We ran PBEsol on the band of the bend of SiH bonded to Cl and two Si (the higher in wavenumber of 2 such; one mode per cell) at the reacting site before the step Cl* + H* → HCl(g) (with one atom from each of two neighbouring top atoms that aren't dimerised (SiH-Cl and GeH-H); each site atom also has an outer H) on (001) face of silicon (2×1 structure, rest of the surface covered with H) (cell area 2.4 nm²) (remark: not checked against measurements) and found that its out-of-plane IR intensity per cell is 13 km/mol.

When the band of the O-H stretch of weakly hydrogen-bonded OH bonded to Si (one mode per cell) at the reacting site before the step O-H* + HfCl4 → O-HfCl3* + HCl on amorphous SiO2 surface model (OH coverage = 4.1 nm⁻²) (cell area 1.5 nm²) is calculated with r2SCAN+rVV10 (remark: not checked against measurements; one small patch, and a learned potential made the glass), the out-of-plane IR intensity per cell is 10 km/mol.

We ran r2SCAN+rVV10 on the band of the bend of OH bonded to two Hf (the higher in wavenumber of 2 such; 3 modes per cell) at the reacting site before the step O-H* + HfI4 → O-HfI3* + HI on hydroxylated monoclinic HfO2(-111), with 2.3 terminal OH and 2.3 bridging OH per nm² (1.3 nm² cell) (remark: not checked against measurements) and found that its out-of-plane IR intensity per cell is 1.3 km/mol.

When the band of the symmetric N-C stretch of CH3 bonded to N (mixed with the rock of CH3 bonded to N; one mode per cell) at the reacting site after the step N-H* + SiMe2(NMe2)2 → N-SiMe2(NMe2)* + HNMe2 on β-phase Si3N4 (0001) surface with areal densities of 6.0 NH2/nm² and 6.0 NH/nm² (cell area 1.5 nm²) is calculated with rev-vdW-DF2 (remark: not checked against measurements; the product may have lower forms), the out-of-plane IR intensity per cell is 16 km/mol.